Calculated properties

ωB97M-V/SMD//B3LYP-D4 run on first intermediate in the aqueous oxidation of the Ge-Sn bond of GeF3-SnH3 (a cluster model of GeSn) by peracetic acid, 3 further explicit waters, etchant at 1 mol/L, multistep oxidation; at this point: with the bond whole finished: Ge–Sn(leaving group) Wiberg bond index = 0.46, intrinsic atomic orbital (IAO) charge on the Ge center = 1.18 e, IAO charge on the leaving Sn = 0.85 e